Simulation summary

With WC, we obtain for K2NaLiSSe (Pmm2) a G_VRH of 13.99 GPa, a modulus of elasticity (Hill average) of 35.51 GPa, a polycrystalline Poisson's ratio ν (Hill average) of 0.269, a longitudinal wave velocity of the polycrystalline aggregate of 4.264 km/s and a speed of sound (shear waves, polycrystal) of 2.397 km/s.